amorphous gallium zinc oxide with an atomic Ga:Zn ratio of 2:1, Ga atom (bonded to 4 O; 3.49 Å from the defect) at interstitial H (charge -1; as a hydroxyl; nearest metals Ga at 2.3 Å, Zn at 2.5 Å, Ga at 2.7 Å, Zn at 2.8 Å and Ga at 2.9 Å)
functional: LAK on r²SCAN geometries
remark: such values missed their lab check; a learned potential made the glass; metals trap two of the electrons
quadrupole coupling C_Q of ⁷¹Ga: -14.4 MHz